First-principles data

When CrErO₃ [Pnma, no. 62] is calculated with r2SCAN+U, the mean phonon frequency (Er) is 135 cm-1, the mean phonon frequency (Cr) is 333 cm-1 and the mean phonon frequency (O) is 457 cm-1.
We ran r2SCAN+U on Mn₃NiMgO₈ [R3̄m, no. 166] (at 300 K) and found that its median speed (heat carriers along the worst direction) is 2.7 km/s and its median lifetime (heat carriers along the worst direction) is 19 ps.
We ran HSE06 with spin–orbit coupling on BiAsS₃ [Pnma, no. 62] and found that its undoped Seebeck coefficient (a, 900 K) is -185 μV/K, its undoped Seebeck coefficient (b, 900 K) is -601 μV/K and its undoped Seebeck coefficient (c, 900 K) is 378 μV/K.
We ran DFT (r2SCAN) on Sr₂Sc₂B₄O₁₁ [P1̄, no. 2] and found that its percent change of axes for 1 percent of volume (a) is 0.19, its percent change of axes for 1 percent of volume (b) is 0.24 and its percent change of axes for 1 percent of volume (c) is 0.38.
We ran DFT (r2SCAN) on LiCdPO4 [Pna21] and found that its percent change of axes for 1 percent of volume (a) is 0.35, its percent change of axes for 1 percent of volume (b) is 0.45 and its percent change of axes for 1 percent of volume (c) is 0.20.
We ran r2SCAN with spin–orbit coupling on n-type carriers in Ca₃As₂P [P6̄2m, no. 189] (remark: The undoped crystal's own electrons and holes change the coefficient by 10 μV/K or more up to 10¹⁹ per cm³ at 300 K, up to 10¹⁹ at 600 K and up to 10²⁰ at 900 K, and the second set's often at heavier doping and lower temperature too. Those values hang on the gap, and on giving electrons and holes the same relaxation time. r2SCAN usually makes a gap too narrow. HSE06 gives these bands a gap of 0.37 eV) and found that its Seebeck coefficient at 300 K (doping 1e+18 per cm³) is -236 μV/K, its Seebeck coefficient at 300 K (doping 1e+19 per cm³) is -259 μV/K, its Seebeck coefficient at 300 K (doping 1e+20 per cm³) is -119 μV/K and its Seebeck coefficient at 300 K (doping 1e+21 per cm³) is -28 μV/K.
When Nb₂NiMg₂O₈ [C2/c, no. 15] (at 600 K) is calculated with r2SCAN+U, the lattice thermal conductivity (a) is 2.9 W/(m K), the lattice thermal conductivity (b) is 3.1 W/(m K) and the lattice thermal conductivity (c) is 3.8 W/(m K).
We ran r2SCAN+U on monoclinic double perovskite MnNiLu₂O₆ (at 600 K) and found that its median free path (heat carriers) is 26 nm, its median speed (heat carriers) is 2.8 km/s and its median lifetime (heat carriers) is 8.1 ps.
We ran DFT (r2SCAN) on the Ta 4f level in M'-type TaGdO₄ (reference: tantalum, in space group 229) and found that its binding energy from the valence band top is 23.34 eV, its binding energy shift is 1.74 eV, its initial state part of the shift is -0.16 eV and its screening part of the shift is 1.90 eV.
We ran DFT (r2SCAN) on L12 Pt₃Er and found that its vibrational free energy (50 K) is 21 meV/atom, its vibrational free energy (100 K) is 15 meV/atom, its vibrational free energy (200 K) is -10 meV/atom, its vibrational free energy (298 K) is -47 meV/atom, its vibrational free energy (600 K) is -205 meV/atom and its vibrational free energy (1000 K) is -474 meV/atom.
We ran r2SCAN+U on Fe₁₂O₁₃ [P1, no. 1] and found that its volume is 10.4 Å³/atom.
We ran DFT (r2SCAN) on AgTaWO6 [R3] (at 300 K) and found that its cubic forces at classical thermal displacements percent of harmonic is 15, its four phonon percent of heat carrying phonons scattering is 10 and its tunnelling percent of conductivity is 11.